r²SCAN run on GaPtY(10-10) surface (P-62m, hexagonal), 12.6 Å film finished: work function φ = 3.3 eV
GGA-PBEsol run on Sc5In2N7 (C2/m), neutral In vacancy, 28-atom cell (remark: doubtful) finished: total magnetization of the cell = 0.027 μ_B, largest local magnetic moment (spin contribution) = 0.004 μ_B
r²SCAN run on S6Ta2W, two-dimensional crystal finished: work function φ = 6.0 eV
HSE run on S2Se4Sn3 (P3m1, trigonal) finished: calculated largest energy gap near the Fermi level = 1.263 eV, calculated electronic gap between occupied and empty levels = 1.263 eV
LDA run on lithium telluride, (111) thin film, about 11 Å thick finished: electron affinity (EA) = 1.9 eV
GGA-PBEsol run on AgLiTa2Te6 (C2/m, monoclinic) (remark: doubtful) finished: mean density of states in a window of roughly ±0.2 eV centred on E_F = 0.162 states/eV per atom
GGA-PBE run on GeSiCSn (R3m), (11-20) surface, 11.2 Å film (remark: doubtful: it includes the strain energy of another functional's geometry) finished: specific surface energy = 1.0 J/m²
PET-OMAD-S (machine-learned potential) run on Ag2AlCu2(110) surface (I4mm, tetragonal), 4.2 Å film finished: specific surface energy = 1.2 J/m²